First-principles data

| compound | space group | theory | result |
|---|---|---|---|
| KLiBa2(O2)F4 | Cmc21 | hybrid DFT (HSE06) | computed E_g^dir 4.46 eV; computed E_g^SOC 4.45 eV |
| LuHfF₇ | P2₁/c, monoclinic | DFT (r2SCAN) | magnetic moment 0.00 μB/atom |